Formula  Space group  System  Method  Remark  Result
In-Ga-Zn oxide (amorphous, 3:1:2 metal atomic ratio)  -  In atom (bonded to 6 O; to 5 O without the defect; 3.97 Å from the defect) at interstitial H (charge -1; as a hydroxyl; nearest metals Ga at 2.5 Å, In at 2.8 Å, Zn at 2.8 Å, Zn at 3.2 Å and Ga at 3.3 Å)  r2SCAN  not checked against measurements; a learned potential made the glass; it may ionize in a larger cell; metals trap two of the electrons, and in HSE06 such forms are almost never as stable as charge +1; without the cell's charged background, about 0.2 eV higher per unit of positive charge; with the core hole its sign may differ  In 1s BE shift (initial state only) vs. mean In BE of the defect-free film -0.14 eV; defect-induced initial-state shift in the In 1s binding energy of the same atom 0.10 eV
polar orthorhombic HfO2 with Ce substituting for 6.25% of the cations  -  (001) film with εxx = εyy = -1% in the film plane, one Hf30Ce2O64 SQS supercell, homogeneous reversal, former spacer layers carrying the polarization afterwards and former polar layers acting as spacers  r2SCAN+rVV10  -  average anion displacement during polarization switching, measured against the cations 0.571 angstrom; effective anion charge averaged over the switching path -1.98 e
free-standing (001) slab of polar orthorhombic (Pca21) HfO2 with 6 cation layers  -  polar c axis, 1×2 cell, 2 OH⁻ on the P+ face and 2 H⁺ on the P− face, 2 Al_Hf + 1 V_O per 52 Å² cell, Al in the outermost cation layer of the P+ face  r2SCAN+rVV10  not checked against measurements; includes a lasting rearrangement of the host  ⟨ECoN⟩ of Al 4.75; average length of the bonds formed by aluminum 1.844 angstrom; mean net atomic charge of Al from Bader analysis 2.50 e; shortest Al–Al distance 5.21 angstrom; shortest Al–V_O distance 2.50 angstrom; mean bond-vector change far from the dopant atoms 0.01 angstrom
CaF2  Fm-3m  Al on Ca's site  HSE06  this method missed its lab check  highest thermodynamically stable charge state 1 e; lowest charge state that is stable -1 e
wurtzite CoO(0001) with 5.7 bridging OH per nm² (a model of cobalt's native oxide)  -  reaction MoCl5 → MoCl4* + Cl* at a full inhibitor layer of acetic acid (bound by AcOH + OH* → C2H3O2* + H2O; 5.7 per nm²), 1.40 nm² cell  r2SCAN+rVV10  not checked against measurements; a higher saddle may lie on the way; from a constrained structure, not a true saddle; its electronic state is in doubt; the constraint may raise the top  apparent activation energy relative to the separated reactants 1.45 eV; TS energy on the inhibited surface relative to that on the uninhibited surface, each at its best site 5.54 eV
pristine RuAl(110)  -  Cl atom (in Cl4Ta; bonded to Ta; one of 2 alike) of reacted TaCl5 (split into Cl4Ta (on Al and Ru) and Cl (on Al and Ru)), adsorbate coverage of 1.00 per nm²  r2SCAN ΔSCF on r2SCAN+rVV10 geometries  not checked against measurements; other products may be lower  core-level shift (CLS) of Cl 2p3/2, after addition of the surface's pre-adsorption work function, with respect to the mean over the distinct Cl atoms bound to Ta in the free TaCl5 molecule -2.62 eV; initial-state part of the Cl 2p3/2 shift (relative to Cl bonded to Ta in gaseous TaCl5, the mean over its unlike such atoms, after adding the adsorbate-free surface's work function) -0.61 eV; final-state (screening) part of the Cl 2p3/2 shift (relative to Cl bonded to Ta in gaseous TaCl5, the mean over its unlike such atoms, after adding the adsorbate-free surface's work function) -2.01 eV
SiF2I2* dissociation into SiFI2* and F* on the Si-terminated C49-TiSi2(021) surface (a < c < b)  -  -  harmonic transition-state theory on optB88-vdW//rev-vdW-DF2  the same calculation in rev-vdW-DF2 missed its lab check on barriers; the path may rise further; only an estimate, as no saddle converged  log10(kf/s⁻¹) at 200 °C 6.1; log10(kf/s⁻¹) at 300 °C 7.2; log10(kf/s⁻¹) at 400 °C 8.0; base-10 logarithm of the per-site reverse rate constant in s⁻¹ at 300 °C and unit coverages 2.0; log10 of the reaction probability per incident gas molecule at 300 °C -5.5
an intermediate of the gas-phase ligand exchange CuCl + Al(CH3)3 → Cu(CH3) + Al(CH3)2Cl  -  singlet, with both the old and the new bonds  ωB97M-V//ωB97X-D3(BJ)  not checked against measurements  enthalpy relative to the separated reactants at 298 K -149.5 kJ/mol